compound  symmetry  system  functional  remark  result
VSn2Se6  R-3  sheet, 1 layer  r2SCAN+D3(BJ)  not the ground state; doubtful  mean distance to the nearest neighbour 2.555 Å; height between the outermost atoms 3.021 Å; lattice constant a 6.505 Å
ZrNiBi  Cmcm  sheet, 1-layer slab  r2SCAN+D3(BJ)  -  mean distance to the nearest neighbour 2.607 Å; height between the outermost atoms 6.784 Å; lattice constant a 3.232 Å; lattice constant b 4.084 Å
LaIrSn3  -  (100) film, roughly 10 angstroms thick, using the ordered phase's crystallographic axes, outermost tin atoms replaced by cadmium  PBEsol  -  mean distance to the nearest neighbour 2.736 Å; height between the outermost atoms 8.407 Å; distance from a replaced site to the nearest atom of the rest of the film 2.660 Å
La4ZnAl2 (10-11)  R-3m  13.4 Å thick  r2SCAN  -  mean distance to the nearest neighbour 3.151 Å; distance between the film's outermost nuclei 12.22 Å; shortest distance between two atoms 3.065 Å
InRhO3 perovskite (001)  -  10.5 Å thick  HSE06  -  mean distance to the nearest neighbour 2.023 Å; distance between the film's outermost nuclei 9.498 Å; shortest distance between two atoms 1.917 Å
Ca2YAu2AgIn3 (010)  Amm2  6.8 Å thick  r2SCAN  -  mean distance to the nearest neighbour 2.910 Å; distance between the film's outermost nuclei 5.304 Å; shortest distance between two atoms 2.832 Å
Mg3Hg2Se5 (100)  I-4m2  6.4 Å thick  HSE06  -  mean distance to the nearest neighbour 2.558 Å; distance between the film's outermost nuclei 4.742 Å; shortest distance between two atoms 2.504 Å
BaRhGe3 (100)  I4mm  9.0 Å thick  r2SCAN  -  mean distance to the nearest neighbour 2.643 Å; distance between the film's outermost nuclei 7.044 Å; shortest distance between two atoms 2.414 Å
Cd5STe4  Imm2  (100) surface, 6.7 Å film  HSE06  -  mean distance to the nearest neighbour 2.680 Å; distance between the film's outermost nuclei 5.053 Å; shortest distance between two atoms 2.478 Å
CaAuBiSe3  P21/m  (010) surface, 8.1 Å film  PBEsol  -  mean distance to the nearest neighbour 2.639 Å; distance between the film's outermost nuclei 7.488 Å; shortest distance between two atoms 2.468 Å
W2Co3Ni3 (10-10)  R32  5.8 Å thick  r2SCAN  -  mean distance to the nearest neighbour 2.385 Å; distance between the film's outermost nuclei 4.814 Å; shortest distance between two atoms 2.291 Å
Cs2Rb2OAt2  I4/mmm  (100) surface, 14.2 Å film  HSE06  -  mean distance to the nearest neighbour 3.092 Å; distance between the film's outermost nuclei 11.63 Å; shortest distance between two atoms 2.699 Å
Fe3Al5 (110)  P4/mmm  6.2 Å thick  r2SCAN  doubtful  mean distance to the nearest neighbour 2.461 Å; distance between the film's outermost nuclei 4.496 Å; shortest distance between two atoms 2.390 Å
anti-CdCl2-type Cs2O  R-3m  (11-20) surface, 8.3 Å film  r2SCAN  -  mean distance to the nearest neighbour 2.671 Å; distance between the film's outermost nuclei 6.734 Å; shortest distance between two atoms 2.612 Å
La2PAs (11-20)  R-3m  8.5 Å thick  r2SCAN  -  mean distance to the nearest neighbour 2.879 Å; distance between the film's outermost nuclei 6.419 Å; shortest distance between two atoms 2.856 Å
SrIrZn2 (10-10)  R-3m  9.9 Å thick  r2SCAN  -  mean distance to the nearest neighbour 2.644 Å; distance between the film's outermost nuclei 8.405 Å; shortest distance between two atoms 2.401 Å